gaseous CuI2, name: copper diiodide | ωB97X-D3(BJ) | distance between the central Cu atom and a coordinating I atom 2.361 Å | θ(I–Cu–I) 180 deg